## YSi3N5 [P212121], Si self-interstitial, at the allowed chemical potentials that minimize its formation energy
r2SCAN with HSE06 band edges results
ΔE_f(q = +4) with the Fermi energy at the VBM: -4.85 eV
ΔE_f(q = +3) with the Fermi energy at the VBM: -2.76 eV
ΔE_f(q = +2) with the Fermi energy at the VBM: -1.14 eV
ΔE_f(q = +1) with the Fermi energy at the VBM: 1.38 eV
ΔE_f(q = 0) with the Fermi energy at the VBM: 4.59 eV
ΔE_f(q = -1) with the Fermi energy at the VBM: 9.23 eV